DFT results

Compound, Space group, Theory, Bare plasma frequency ω_pl [eV], rms band velocity at the Fermi level [×10⁵ m/s], Bulk resistivity × electron mean free path [×10⁻¹⁶ Ω m²], Minimum unscreened plasma frequency [eV], Highest plasma frequency ω_p in any direction [eV], ρ × λ (best axis) [×10⁻¹⁶ Ω m²]
PtCu5Al6, Immm, DFT (r2SCAN), 5.55, 8.67, 15.2, 5.01, 6.05, 13.6
La3Ag, P4/mmm, DFT (r2SCAN), 4.27, 4.11, 11.8, 4.12, 4.35, 11.3